Calculated properties

At the r2SCAN level, Al at the (20-21)[1-210] symmetric tilt boundary in hexagonal close-packed Ru (substitutional solute on the Ru site, 4.18 atoms nm⁻²) shows a shortest Al-Ru contact of 2.65 angstrom, a shortest Al-Al contact of 2.70 angstrom, an aluminum solute charge by Bader partitioning of 1.71 e and an additional expansion perpendicular to the boundary plane vs. the clean boundary of 0.03 angstrom. At the r2SCAN level, the Σ3 (111) symmetric tilt grain boundary about the [1-10] axis in CsCl-type RuAl, with Al substituting for Ru (1.62 at/nm² of solute) shows a shortest Al-Ru contact of 2.40 angstrom, a shortest Al-Al contact of 2.58 angstrom, an aluminum solute charge by Bader partitioning of 1.72 e and an additional expansion perpendicular to the boundary plane vs. the clean boundary of 0.03 angstrom.